Simulation summary

[DFT-r2SCAN] HfTi2Ru3 in P4/mmm, No. 123: reflectance (λ = 450 nm) = 60 %, reflectance (λ = 550 nm) = 57 %, reflectance (λ = 633 nm) = 58 %, reflectance (λ = 650 nm) = 57 %
[DFT-r2SCAN] La2WC2 in P42/mnm: reflectance (λ = 450 nm) = 44 %, reflectance (λ = 550 nm) = 50 %, reflectance (λ = 633 nm) = 51 %, reflectance (λ = 650 nm) = 51 %
[DFT-r2SCAN] SrLaAu2 in Fm-3m, No. 225: reflectance (λ = 450 nm) = 21 %, reflectance (λ = 550 nm) = 54 %, reflectance (λ = 633 nm) = 68 %, reflectance (λ = 650 nm) = 67 %
[DFT-r2SCAN] CoNi6Pd in P4/mmm, No. 123: reflectance (λ = 450 nm) = 67 %, reflectance (λ = 550 nm) = 70 %, reflectance (λ = 633 nm) = 72 %, reflectance (λ = 650 nm) = 73 %